[r2SCAN ΔSCF on r2SCAN+rVV10 geometries] hydroxylated monoclinic HfO2(-111), with 2.3 terminal OH and 2.3 bridging OH per nm², surface Hf atom (bonded to 6 O, and to N of the adsorbate; 1.8 Å below the adsorbate-free surface's top heavy atom; one of 2 alike) beside the adsorbed product of the step O-H* + Sn(NMe2)4 → O-Sn(NMe2)3* + HNMe2, coverage 0.76 per nm² (remark: its lab check passed, but had no case like this; the product may have lower forms; less sure, as electrons probably drifted into a level that the hole pulls down; less sure for a transition metal in a compound): core-level Hf 4f7/2 binding-energy shift (relative to the substrate's own line) = 0.06 eV, final-state (screening) part of the Hf 4f7/2 shift (relative to the substrate's own line) = -0.01 eV
[PBEsol ΔSCF on r2SCAN+rVV10 geometries] GaN(101̄0) with coadsorbed NH₂ and H, one on each first-layer Ga and N atom, respectively, Hf atom (in C6H18HfN3; bonded to 3 N, and to 2 N of the surface) of the adsorbed product of the step N-H* + Hf(NMe2)4 → N-Hf(NMe2)3* + HNMe2, adsorbate coverage of 1.01 per nm² (remark: not checked against measurements; the product may have lower forms; less sure for a transition metal in a compound): core-level Hf 4f7/2 binding-energy shift (relative to Hf bonded to 4 N in gaseous Hf(NMe2)4) = -1.21 eV
[RPBE ΔSCF on r2SCAN+rVV10 geometries] Cu(111) (clean surface), Hf atom (bonded to 4 O, and to 2 Cu of the surface) of intact adsorbed Hf(OtBu)4, adsorbate coverage of 0.67 per nm² (remark: not checked against measurements; less sure for a transition metal in a compound): core-level Hf 4f7/2 binding-energy shift (relative to Hf bonded to 4 O in gaseous Hf(OtBu)4, after adding the adsorbate-free surface's work function) = -0.34 eV
[HSE06 ΔSCF on r2SCAN+rVV10 geometries] OH-terminated amorphous Al₂O₃ (7.2 OH nm⁻²), Hf atom (in a molecule with no bond to the surface; bonded to 12 C) of intact adsorbed HfCp2Me2, adsorbate coverage of 0.90 per nm² (remark: not checked against measurements; one small patch, and a learned potential made the glass; the surface is metastable, as it has a lower form; less sure for a transition metal in a compound): core-level Hf 4f7/2 binding-energy shift (relative to Hf bonded to 12 C in gaseous HfCp2Me2) = -0.64 eV
[PBEsol ΔSCF on r2SCAN+rVV10 geometries] OH-terminated amorphous SiO₂ (4.1 OH nm⁻²), Hf atom (bonded to 4 O, and to O of the surface) of intact adsorbed Hf(OiPr)4, adsorbate coverage of 0.34 per nm² (remark: not checked against measurements; one small patch, and a learned potential made the glass; the surface is metastable, as it has a lower form; at best metastable, as a reacted form is lower; less sure for a transition metal in a compound): core-level Hf 4f7/2 binding-energy shift (relative to Hf bonded to 4 O in gaseous Hf(OiPr)4) = 0.15 eV
[r2SCAN ΔSCF on r2SCAN+rVV10 geometries] Ru(0001), with a full layer of H in fcc hollows, Hf atom (in a molecule with no bond to the surface; bonded to 4 I) of intact adsorbed HfI4, coverage 0.99 per nm² (remark: not checked against measurements; a charge-transfer final state, so the main line may lie higher; less sure for a transition metal in a compound): core-level Hf 4f7/2 binding-energy shift (relative to Hf bonded to 4 I in gaseous HfI4, after adding the adsorbate-free surface's work function) = -1.71 eV, final-state (screening) part of the Hf 4f7/2 shift (relative to Hf bonded to 4 I in gaseous HfI4, after adding the adsorbate-free surface's work function) = -1.80 eV
[r2SCAN ΔSCF on r2SCAN+rVV10 geometries] fluorinated β-Ga₂O₃(010) with 2.9 terminal and 8.7 bridging F per nm², Hf atom (in Cl3Hf; bonded to 3 Cl, and to 3 F of the surface) of reacted HfCl4 (split into Cl3Hf (on F and Ga) and Cl (on Ga)), adsorbate coverage of 0.73 per nm² (remark: not checked against measurements; the surface is metastable, as it has a lower form; other products may be lower; less sure for a transition metal in a compound): core-level Hf 4f7/2 binding-energy shift (relative to Hf bonded to 4 Cl in gaseous HfCl4) = -0.02 eV, initial-state part of the Hf 4f7/2 shift (relative to Hf bonded to 4 Cl in gaseous HfCl4) = 0.76 eV, final-state (screening) part of the Hf 4f7/2 shift (relative to Hf bonded to 4 Cl in gaseous HfCl4) = -0.78 eV
[PBEsol ΔSCF on r2SCAN+rVV10 geometries] clean (110)-oriented InAs surface, Hf atom (in Cl3Hf; bonded to 3 Cl, and to As of the surface) of the adsorbed product of the step HfCl4 → HfCl3* + Cl*, adsorbate coverage of 0.64 per nm² (remark: not checked against measurements; the product may have lower forms; less sure, as electrons probably drifted into a level that the hole pulls down; less sure for a transition metal in a compound): core-level Hf 4f7/2 binding-energy shift (relative to Hf bonded to 4 Cl in gaseous HfCl4) = -2.41 eV
[PBEsol ΔSCF on r2SCAN+rVV10 geometries] hydroxylated wurtzite ZnO(0001) (5.6 bridging OH/nm²), Hf atom (bonded to 3 N and C, and to 2 O of the surface) of intact adsorbed HfCp(NMe2)3, adsorbate coverage of 0.92 per nm² (remark: not checked against measurements; the slab has an unscreened polarization field; partly dissociated, with a bond stretched by over 18%; a bond of the surface opens; less sure for a transition metal in a compound): core-level Hf 4f7/2 binding-energy shift (relative to Hf bonded to 3 N and 5 C in gaseous HfCp(NMe2)3) = -2.15 eV
[HSE06 ΔSCF on r2SCAN+rVV10 geometries] amorphous Si2N2O with 1.7 NH2, 3.4 OH and 3.4 NH per nm², Hf atom (bonded to 4 N, and to O of the surface) of intact adsorbed Hf(NMe2)4, coverage 0.85 per nm² (remark: not checked against measurements; one small patch, and a learned potential made the glass; the surface is metastable, as it has a lower form; less sure for a transition metal in a compound): core-level Hf 4f7/2 binding-energy shift (relative to Hf bonded to 4 N in gaseous Hf(NMe2)4) = 0.09 eV
[PBEsol ΔSCF on r2SCAN+rVV10 geometries] (111) surface of TiN with a full oxygen overlayer where the next nitrogen layer would lie and hydrogen on every third oxygen atom, Hf atom (in C12H35HfN4; bonded to 4 N, and to O of the surface) of reacted Hf(NEtMe)4 (turned into C12H35HfN4 (with H3 from the slab, on O)), adsorbate coverage of 0.62 per nm² (remark: not checked against measurements; an idealized termination; other products may be lower; less sure for a transition metal in a compound): core-level Hf 4f7/2 binding-energy shift (relative to Hf bonded to 4 N in gaseous Hf(NEtMe)4, after adding the adsorbate-free surface's work function) = 0.47 eV
[r2SCAN ΔSCF on r2SCAN+rVV10 geometries] AlN(0001), with three F for every four top Al atoms, Hf atom (bonded to 4 N, and to 2 F of the surface) of intact adsorbed Hf(NMe2)4, coverage 1.00 per nm² (remark: not checked against measurements; the slab has an unscreened polarization field; partly dissociated, with a bond stretched by over 18%; a bond of the surface opens; less sure for a transition metal in a compound): core-level Hf 4f7/2 binding-energy shift (relative to Hf bonded to 4 N in gaseous Hf(NMe2)4) = 2.02 eV, initial-state part of the Hf 4f7/2 shift (relative to Hf bonded to 4 N in gaseous Hf(NMe2)4) = 2.89 eV, final-state (screening) part of the Hf 4f7/2 shift (relative to Hf bonded to 4 N in gaseous Hf(NMe2)4) = -0.87 eV